Simulation summary

| formula | case | functional | remark | Et − Ev (+1/0), GaN [eV] | (+1/0) charge transition level below the CBM of GaN [eV] | thermodynamic charge-state transition energy (+1/0) measured from the valence band top of amorphous SiO2 [eV] | CTL (+1/0) depth below the a-SiO2 CBM [eV] | Et − Ev (+1/-1), GaN [eV] | (+1/-1) charge transition level below the CBM of GaN [eV] |
|---|---|---|---|---|---|---|---|---|---|
| interstitial H near the interface of SiO2 on GaN(1-100) | 4.6 Å into the amorphous SiO2 from interface 1, bonded to 1 O at charge +1, bonded to 1 Si at charge -1 | HSE06 hybrid DFT | one site in one model; one charge is only metastable; its depth differs with its charge; this method missed its lab check | 4.48 | -1.27 | 5.52 | 1.95 | 3.58 | -0.37 |